compound	space group	case	functional	result
Pt2Fe	-	(10-10)-oriented film, ca. 13 Å thick	GGA-PBEsol	vacuum work function 5.21 eV
ZnCa2O3	Immm	neutral O vacancy (site 2 of 2), supercell of 30 atoms	DSH	calculated maximum gap around the Fermi energy 3.613 eV; calculated electronic gap between occupied and empty levels 3.613 eV